| Crystal | Space group | Case | Method | Specific surface energy [J/m2] |
|---|---|---|---|---|
| CuRu4Ta3(100) | Im-3m | - | r²SCAN | 2.9 |
| SrSmAlO4 | I4mm | (101) surface | r²SCAN | 1.6 |
| AlNbTa2B8(0001) | P6/mmm | - | r²SCAN | 1.1 |
| Sm-type elemental gadolinium(10-11) | - | - | r²SCAN | 0.9 |
| LiSrP | P63/mmc | (11-20) surface | r²SCAN+rVV10 | 0.9 |
| TlSeS2(10-1) | P1 | - | r²SCAN+rVV10 | 0.2 |
| Au3Mg2(211) | I4/mmm | - | r²SCAN | 1.0 |
| Nb4Rh2PdTe12(40-1) | C2/m | - | r²SCAN+rVV10 | 0.3 |
| cubic Laves phase Pd2Ca(100) | - | - | r²SCAN | 1.2 |
| Bi3SbTe6 | Cm | (010) surface | r²SCAN+D4 | 0.5 |
| VSc7La8O24(20-3) | P-1 | - | r²SCAN | 1.2 |
| Ni8LaSrB2(20-21) | P6/mmm | treated as non-magnetic | r²SCAN | 1.8 |
| CoSn-type InNi(20-21) | - | treated as non-magnetic | r²SCAN | 1.3 |
| InRu3V2(10-12) | P-3m1 | - | r²SCAN | 2.0 |
| W8Ba7NaO32(001) | I-4 | - | r²SCAN | 0.4 |
| LaGe | Cmcm | (150) surface | r²SCAN+rVV10 | 1.1 |